Simulation summary

tetragonal ordered Cd$_{0.6}$Mg$_{0.4}$S [No. 119] by PBEsol → softest optical mode frequency at q = 0 (negative if unstable) 43.42 cm⁻¹, average lattice thermal conductivity at room temperature 8.427 W/m·K, lattice thermal conductivity perpendicular to the c axis at room temperature 9.594 W/m·K, isotopically pure lattice thermal conductivity κ$_{pure}$ at room temperature, averaged over x, y and z 8.651 W/m·K
VNi [P21/m], +1.6% uniaxial strain along [010], other dimensions held by SevenNet-l3i5 (machine-learned potential) → softest optical mode frequency at q = 0 (negative if unstable) 98.59 cm⁻¹
monoclinic Cs$_{2}$MoO$_{2}$S$_{2}$ [No. 15], biaxially strained by -1.2% in the (001) plane by PBEsol → softest optical mode frequency at q = 0 (negative if unstable) 26.27 cm⁻¹, mean electronic dielectric constant ε$_{∞}$ 3.510, n$_{∞}$ (orientational average) 1.874
TiAuAl [F-43m] by LDA → softest optical mode frequency at q = 0 (negative if unstable) 237.0 cm⁻¹
WPt2Cu [P4/mmm], +1.5% biaxial strain in the (100) plane by EAM (force field) → softest optical mode frequency at q = 0 (negative if unstable) 66.24 cm⁻¹
orthorhombic Ta$_{3}$Rh$_{5}$ intermetallic [No. 65] by HSE06 → softest optical mode frequency at q = 0 (negative if unstable) 105.9 cm⁻¹
trigonal HfPtTi$_{2}$S$_{8}$ (hafnium platinum titanium sulfide) [No. 156] by rVV10 → softest optical mode frequency at q = 0 (negative if unstable) 20.89 cm⁻¹
triclinic Ag$_{4}$Ge$_{2}$S$_{2}$Te$_{3}$Se [No. 1] by PET-OMat-S (machine-learned potential) → softest optical mode frequency at q = 0 (negative if unstable) 23.17 cm⁻¹
rhombohedral ordered AlAs$_{0.4}$Sb$_{0.6}$ [No. 166], biaxially strained by -1% in the (11$\bar{2}$0) plane by r2SCAN → softest optical mode frequency at q = 0 (negative if unstable) 46.66 cm⁻¹
Au2Se [P-3m1] by SevenNet-0 (machine-learned potential) → softest optical mode frequency at q = 0 (negative if unstable) -59.01 cm⁻¹
InGa5P3As3 [P3m1] by PET-MAD-S 1.6 (machine-learned potential) → softest optical mode frequency at q = 0 (negative if unstable) 35.94 cm⁻¹, average lattice thermal conductivity at room temperature 20.34 W/m·K, lattice thermal conductivity perpendicular to the c axis at room temperature 23.61 W/m·K, c-axis lattice thermal conductivity at room temperature 13.80 W/m·K, isotopically pure lattice thermal conductivity κ$_{pure}$ at room temperature, averaged over x, y and z 20.77 W/m·K
CaPbCdO2ICl [Cm] by PBEsol → softest optical mode frequency at q = 0 (negative if unstable) 54.36 cm⁻¹, mean electronic dielectric constant ε$_{∞}$ 4.930, n$_{∞}$ (orientational average) 2.220
tetragonal NiCu$_{2}$Al$_{4}$ intermetallic [No. 139] by MACE-MPA-0 (machine-learned potential) → softest optical mode frequency at q = 0 (negative if unstable) 47.15 cm⁻¹
tetragonal ordered Mg$_{0.2}$Cd$_{0.8}$Se [No. 82] by PET-OMAD-S (machine-learned potential) → softest optical mode frequency at q = 0 (negative if unstable) 44.96 cm⁻¹
hexagonal TiCoSi (titanium cobalt silicide) [No. 189], uniaxial strain ∥ [11$\bar{2}$0]: +2.4% by HISS → softest optical mode frequency at q = 0 (negative if unstable) 81.15 cm⁻¹
L12 Pt3Ni [Pm-3m], +4.5% shear strain between [110] and [001] by MACE-MPA-0 (machine-learned potential) → softest optical mode frequency at q = 0 (negative if unstable) 104.1 cm⁻¹